With r²SCAN+rVV10, we obtain for the reaction Ti-O + CH3OH → Ti-OCH3 + H-O of one molecule with one Ti-O bond in amorphous phase of TiO$_{2}$ (with the unreacted molecule adjacent to a single typical 1.95 Å bond, target Ti 6-fold coordinated by O, leaving O 3-fold by Ti at 107° and 135° to the bond) (remark: a learned potential made the glass; other bonds change too) a Bader charge of the attacked Ti of 2.31 e, a Bader charge of the leaving O of -1.21 e, a Bader charge of the molecule's O of -1.26 e and a Bader charge of the transferred H of 0.66 e.